r2SCAN+rVV10 with HSE06 band edges gives orthorhombic Ca3AsN(100) grown on cubic SrTiO3(110) a valence band offset of Ca3AsN with respect to SrTiO3 of 3.12 eV and a conduction band offset of Ca3AsN with respect to SrTiO3 of 1.41 eV.